Task: estimate the PBE+D3(BJ) result for As substituting for Se in SbSeI in Pnma (1 in 8).
Answer: lattice constant a 8.653 Å, lattice constant b 4.086 Å, lattice constant c 10.42 Å, mean distance from the doped site to its 3 nearest neighbours 2.740 Å and change in volume per atom -0.148 %

Task: estimate the DFT-PBEsol result for the GaIn2PSb2 (010) surface in No. 44 (20.0 Å film) (remark: doubtful: it includes the strain energy of another functional's geometry).
Answer: surface energy 0.47 J/m²